r2SCAN+rVV10 gives the reaction Co(C5H5)(CO)* → Co(C5H5)* + CO* (further dissociation; following CoCp(CO)2 → Co(C5H5)(CO)* + CO*; the grafted Co is bonded to four Co of the surface) on unpassivated Co(0001) surface (0.84 nm² cell) (remark: not checked against measurements) an activation barrier of 0.31 eV and a reverse barrier (from an intermediate) of 0.42 eV.

r2SCAN with semicore states gives an O atom (bonded to 3 Ga at 1.84 to 1.96 Å) (the higher in coupling of 2 such) in amorphous-phase Ga₂O₃ (defect-free, quenched sample 6) (remark: such values missed their lab check; a learned potential made the glass) a quadrupole coupling C_Q of ¹⁷O of 6.00 MHz.

rev-vdW-DF2 gives the Pt(CH₃)₂(CO)* fragmentation step giving Pt(CH₃)(CO)* + CH₃* on an Pt(111) slab (remark: this method puts whole depositions too far uphill) a reaction energy (each species adsorbed separately) of -0.28 eV.

r2SCAN on HSE06 geometries gives the La–O complex (La_Al–Oᵢ) in α-alumina (charge +2, spin 1, about C1 symmetry, nucleus: O with 3 Al at 1.85 to 1.95 Å and 1 La at 2.54 Å, 6.03 Å from the atom with the most spin) a quadrupole coupling eQVzz/h of ¹⁷O of 2.11 MHz and a net spin on the atom (in its Voronoi cell) of 0.083 electrons.

r2SCAN with HSE06 band edges gives a substitutional Rh impurity at the Mg site (Rh_Mg) in cubic ordered Mg₀.₁₂₅Zn₀.₈₇₅Se (F4̄3m, no. 216) (an ordered alloy, in the growth that favours it most, with chemical potentials relative to the elements of -0.02 eV for Rh and -2.1 eV for Mg) (remark: the defect may not keep this charge in a larger cell; not checked against measurements) a formation energy with Fermi level at valence band top (charge +3) of 0.89 eV.

r²SCAN predicts that near-interface Ga vacancy in a pseudomorphic Al₀.₂₅Ga₀.₇₅N/GaN(0001) heterostructure (3.5 Å into the Al0.25Ga0.75N from interface 2, the N face, (000-1), of GaN against Al0.25Ga0.75N, at a site bonded to 4 N, Fermi level at the VBM of GaN, against α-Ga) (remark: one site in one model; a broken-symmetry spin state; not checked against measurements) has a formation energy (charge +1) of 7.49 eV.

PBEsol on r2SCAN geometries predicts that Au on Ru's site in amorphous Ru70Ta30 (mean over sites) (remark: the same calculation in r2SCAN missed its lab check; a learned potential made the glass; only 2 sites gave a value; sites were chosen for an easy hop of the host's atom) has an activation energy of the vacancy hop relative to Ru's own (barrier difference less binding) of -0.59 eV.

PBEsol on HSE06 geometries predicts that the W–vacancy complex (W_Hf–V_O) in ordered Hf₀.₅Zr₀.₅O₂ (Pc, no. 7) (polar orthorhombic phase, Hf and Zr in alternate (001) planes, charge 0, spin 1, on the O site with 2 Hf and 2 Zr at a mean 2.19 Å, about C1 symmetry, nucleus: Zr with 6 O at 2.04 to 2.36 Å, 3.3 Å from the atom with the most spin) (remark: hardly checked against measurements for such a metal; the isotropic part is numerically unsure by about 3 MHz; the isotropic part lacks core polarization) has an isotropic ⁹¹Zr hyperfine coupling a of 5.89 MHz.

HSE06 ΔSCF on r2SCAN+rVV10 geometries gives a surface Hf atom (bonded to 6 O, and to F of the adsorbate; 1.6 Å below the adsorbate-free surface's top heavy atom) beside intact adsorbed SiF2 on hydroxylated monoclinic HfO₂(1̄11) surface (2.3 terminal OH/nm², 2.3 bridging OH/nm²) (coverage 0.76 per nm²) (remark: its lab check passed, but had no case like this; its calibration, in a metal, may not carry over; less sure for a transition metal in a compound) a core-level Hf 4f7/2 binding energy (from the vacuum level of the adsorbate-free surface, calibrated to one measured line) of 21.76 eV.

transition-state theory with Eckart tunneling on PBE0-D3(BJ)//ωB97X-D3(BJ) predicts that the gas-phase ligand-exchange reaction Co(CH₂CHCH₂)(CO)₃ + SiH(CH₃)₃ → CoH(CO)₃ + Si(CH₂CHCH₂)(CH₃)₃ (remark: not checked against measurements) has a log10 of the rate constant in cm³ molecule⁻¹ s⁻¹ (100 °C, high-pressure limit) of -34.1, a log10 of the rate constant in cm³ molecule⁻¹ s⁻¹ (200 °C, high-pressure limit) of -30.2, a log10 of the rate constant in cm³ molecule⁻¹ s⁻¹ (300 °C, high-pressure limit) of -27.6 and a log10 of the rate constant in cm³ molecule⁻¹ s⁻¹ (400 °C, high-pressure limit) of -25.7.

DD-PBE0 on HSE06 geometries gives a substitutional Ge impurity at the P site (Ge_P) in indium phosphide (InP) (charge 0, spin 1/2, about C1 symmetry, nucleus: In with 3 P at 2.54 to 2.57 Å and 1 Ge at 2.70 Å, 2.7 Å from the atom with the most spin) (remark: sensitive to the k-mesh; the isotropic part lacks core polarization) an isotropic ¹¹⁵In hyperfine coupling a of 53.6 MHz and an axial ¹¹⁵In hyperfine coupling b (A∥ = a + 2b) of 55.4 MHz.

HSE06 gives the O–vacancy complex (O_C–V_C) in 4H-silicon carbide (on the hexagonal site of C and the quasi-cubic site of C, net spin 1 μB at charge +3 and 0 μB at charge +2) (remark: one charge is never the lowest (negative U); the pair isn't bound at some charges; such energies were too low in their lab check) a vertical emission energy if radiative (electron capture at charge +3) of 2.30 eV and a vertical photoionization energy (hole release from charge +3) of 0.84 eV.

HSE06+rVV10 on r2SCAN+rVV10 geometries gives one In atom on free-standing monolayer 1H-MoS2 with two S vacancies, one in each face and as close as they can be, at 6% biaxial tension (remark: the same calculation in r2SCAN+rVV10 missed its lab check; the saddle is unconfirmed) an energy relative to the free atom (at the transition state for passing through) of -3.95 eV and an energy relative to an adatom on the pristine sheet (at the transition state for passing through) of -1.37 eV.

r2SCAN with a full core hole gives an O atom (neighbours Ga at 1.82 Å (which has 4 O), Zn at 1.92 Å (4 O), Zn at 1.94 Å (4 O)) in amorphous Ga-Zn-O with Ga:Zn = 1:2 (defect-free, quenched sample 3, 1 eV broadening, energy scale calibrated to ZnO's measured peak) (remark: such values missed their lab check; a learned potential made the glass) an onset of the O K-edge absorption (where the cross-section reaches 0.25 Mb) of 532.17 eV, a centroid of the O K-edge absorption (over 528 to 548 eV) of 538.54 eV, a peak energy of the O K-edge absorption (1st of 2 peaks) of 537.1 eV and a peak energy of the O K-edge absorption (2nd of 2 peaks) of 543.5 eV.

r2SCAN-D4//ωB97X-D3(BJ) gives the reactant complex of the gas-phase protolysis Sn(NH2)Cl + NH3 → Sn(NH2)2 + HCl (singlet) (remark: not checked against measurements) an enthalpy at 298 K relative to the separated reactants of -63.0 kJ/mol.

PBE0-D3(BJ) on r2SCAN+rVV10 geometries predicts that the reaction W-O + HF → W-F + H-O of one molecule with one W-O bond in amorphous WO3 (lowest found in a search over such bonds) (remark: barely checked against measurements; a learned potential made the glass; its cells are open ones, with large voids; probably about 0.2 eV too low, to judge by coupled cluster on molecules; the search is unsure in glasses with a metal; the molecule may have easier ways to react; the attacked bond doesn't fully break; a higher saddle may lie on the way) has a transition-state energy (relative to the free gas and the empty glass) of -0.31 eV.

HISS gives a substitutional Na impurity at the In site (Na_In) in bixbyite indium oxide (Ia3̄, no. 206) (on the In site with 6 O neighbours at a mean 2.19 Å, net spin 1 μB at charge +1 and 0 μB at charge 0) (remark: the same atoms are lower as another defect; such values missed their lab check) an emission width at 0 K (electron capture at charge +1) of 0.52 eV.

ωB97M-V//ωB97X-D3(BJ) predicts that the gas-phase dissociation Cu(NMe2)⁺ → Cu + NMe2⁺ (rearranged) (remark: not checked against measurements; a structure keeps a stray imaginary mode) has a dissociation energy at 0 K of 0.94 eV.

rev-vdW-DF2 predicts that the elementary step SiH₃N(CH₃)₂* → N(CH₃)₂* + SiH₃* on the Si-terminated C54-TiSi₂(111) slab bearing 17.6 Ti per nm² (1.36 nm² cell) (remark: this method missed its lab check on clean surfaces' barriers; the program warned about an electronic state; an adsorbed state may be short-lived; it may split as it lands) has an activation barrier from the adsorbed reactant of 0.18 eV.

HSE06 ΔSCF predicts that a Si atom (bonded to 3 C at 1.75 to 1.80 Å; 3.6 Å from the defect's centre; 1.2 Å into the 4H-SiC from the interface at the Si face (0001) of 4H-SiC) at a C dangling bond (backed by three Si, a C adatom over a second-layer C) with N in place of the C (charge 0; 0.3 Å into the amorphous SiO2 from the interface at the Si face (0001) of 4H-SiC) in a stack of 4H-SiC/SiO₂ heterostructure formed on the polar faces (remark: atoms' shifts narrowly missed their lab check; one small model of the interface; atoms move off their sites; the frozen core made Si's shifts 12% too large in test molecules) has a core-level Si 2p binding-energy shift (relative to the mean line inside the 4H-SiC without the defect) of 0.58 eV.

PBEsol predicts that the band of the Si-O stretch of O bonded to three Ru and Si (mixed with the symmetric Ru-O stretch of O bonded to three Ru and Si; one mode per cell) at the reacting site after the step SiMe3(NMe2) → SiMe3* + NMe2* on (2×2)-O/Ru(0001), 0.25 ML in hcp hollow sites (1.0 nm² cell) (remark: the product may have lower forms) has a mean length of the stretching bonds of 1.698 Å.

PBEsol on r2SCAN geometries gives a substitutional Zr impurity at the Ti site (Zr_Ti) in tetragonal dititanium nitride (Ti₂N) (P4₂/mnm, no. 136) (rich limits set by the pure elements or spontaneous vacancies, ignoring other compounds) (remark: not checked against measurements) a solution energy (Ti-rich, Zr from bulk Zr) of 0.59 eV and a solution energy (N-rich, Zr from bulk Zr) of -1.62 eV.

r²SCAN predicts that a substitutional Mg impurity at the Al site (Mg_Al) in cubic AlIr (Pm3̄m, no. 221) (remark: not checked against measurements; the ideal crystal is unstable in this method) has a solution energy (against bulk Mg and bulk Al) of 0.26 eV.

LC-ωPBE-D3(BJ)/SMD//B3LYP-D4 gives HF attack on a Si(OH)₂F-OSiH₃ cluster representing SiO₂ with Si–O bond rupture in aqueous medium (4 further explicit waters, etchant at 1 mol/L, associative path) (remark: this method missed its lab check) a Gibbs energy of the reactant complex relative to the separated reactants (25 °C) of 26.0 kJ/mol, a Gibbs energy of the first transition state relative to the separated reactants (Si-F forms, 25 °C) of 42.4 kJ/mol, a Gibbs energy of the first intermediate relative to the separated reactants (adduct, 25 °C) of 19.5 kJ/mol, a Gibbs energy of the second transition state relative to the separated reactants (H transfer, 25 °C) of 41.8 kJ/mol, a Gibbs energy of the second intermediate relative to the separated reactants (adduct, 25 °C) of 40.5 kJ/mol and a Gibbs energy of the product complex relative to the separated reactants (25 °C) of 22.3 kJ/mol.